Computed values

Calculations on Sr3Ga3Ge2SbO14 (P321) with r²SCAN yield an energy of formation of -2.38 eV per atom.